Calculated properties

the gas-phase dissociative ionization e⁻ + SiH2(OMe2) → SiH(OMe2)⁺ + H + 2 e⁻ / CCSD(T)//ωB97X-D3(BJ) (remark: not checked against measurements) / Eth (thermochemical, 0 K) 9.19 eV
dissociative (e,2e) ionization of gas-phase RuBr(CO)2 to CO⁺ and neutral RuBr(CO) / PBE0-D3(BJ)//ωB97X-D3(BJ) (remark: not checked against measurements; a ground state's spin is unsure) / Eth (thermochemical, 0 K) 16.25 eV
CoCl2 + H⁺ + 2e⁻ channel in the electron ionization of gas-phase CoHCl2 / r2SCAN-D4//ωB97X-D3(BJ) (remark: not checked against measurements) / Eth (thermochemical, 0 K) 15.17 eV
dissociative attachment process e + AsHI → I + AsH⁻ in the gas phase / r2SCAN-D4//ωB97X-D3(BJ) (remark: not checked against measurements) / Eth (thermochemical, 0 K) 1.10 eV
gas-phase dissociative electron attachment e⁻ + SiMeF3 → SiF3 + CH3⁻ / PBE0-D3(BJ)//ωB97X-D3(BJ) (remark: not checked against measurements) / Eth (thermochemical, 0 K) 4.30 eV
dissociative attachment process e + PFBr → F + PBr⁻ in the gas phase / ωB97M-V//ωB97X-D3(BJ) (remark: not checked against measurements) / Eth (thermochemical, 0 K) 3.56 eV
gas-phase electron-impact dissociative ionization e + CH2Br2 → CHBr2⁺ + H + 2e / ωB97M-V//ωB97X-D3(BJ) / Eth (thermochemical, 0 K) 12.17 eV
dipolar dissociation (DD) channel e⁻ + NbFCl2 → Cl⁻ + [NbFCl]⁺ + e⁻ (gas phase) / ωB97M-V//ωB97X-D3(BJ) (remark: not checked against measurements) / Eth (thermochemical, 0 K) 8.83 eV